Computed values

LaNiIn (space group No. 189), (11-20) face, no spin / r2SCAN meta-GGA / surface energy 1.08 J/m2
Ni2ZrAl (space group Fm-3m), (110) surface, no spin / DFT (PBE) / surface energy 1.62 J/m2
CdI (space group No. 12), (001) face / r2SCAN+D4 / surface energy 0.10 J/m2
CsPd3Bi2 (space group I4mm), (001) surface / r2SCAN+rVV10 / surface energy 0.35 J/m2